FeAlPb (I4mm) by r2SCAN (remark: doubtful: two programs disagree under PBEsol) → longitudinal wave velocity of the polycrystalline aggregate 3.000 km/s, polycrystalline transverse sound velocity 1.305 km/s, Debye temperature from elastic wave velocities 164.3 K
V2S5 (P21/m), +1% uniaxial strain along [010], other dimensions held by r²SCAN+D3(BJ) → near-Fermi-level density of states (DOS, window half-width ≈ 0.4 eV) 0.183 states/eV per atom
CaSc2FeO6 (R-3) by mTASK → computed Eg 0.00 eV
MgAg₂TiSe₄ (I4̄) by PBEsol+DMFT → maximum long-time d-shell magnetic moment in the paramagnetic phase 0.038 μ_B, max. d-shell μ_inst 1.451 μ_B